First-principles data

Compound & Symmetry & Method & Result \\
\hline
C14H14BrNO2 & No. 9 & r2SCAN+rVV10 & 2p-projected electron count per C site in the occupied bands 2.8; DOS-weighted average of E − E_VBM over occupied C 2p states -4.28 eV; 1s-projected electron count per H site in the occupied bands 0.7; DOS-weighted average of E − E_VBM over occupied H 1s states -5.01 eV; 2p-projected electron count per O site in the occupied bands 4.6; DOS-weighted average of E − E_VBM over occupied O 2p states -2.85 eV \\
MoMn2 & Fd-3m & DFT-r2SCAN & L* value 81; CIE a* 0.00; yellowness (b*) 0.00; C*ab 0.00 \\
AlCu2S3 & No. 9 & DFT-r2SCAN & 3d-projected electron count per Cu site in the occupied bands 9.6; copper 3d band centre (filled states only, Fermi level at zero) -2.17 eV; 3p-projected electron count per Al site in the occupied bands 1.6; 3p-projected electron count per S site in the occupied bands 4.8; sulfur 3p band centre (filled states only, Fermi level at zero) -3.80 eV \\
F3GaH9N3 & No. 14 & r2SCAN+rVV10 shifted to the HSE06 gap & refractive index n (λ → ∞) 1.50; clamped-ion dielectric permittivity ε(∞) 2.26; index of refraction n for 589 nm light 1.51; Δn(λ → ∞) 0.010; Δn at 589 nm 0.010; reciprocal dispersive power 87 \\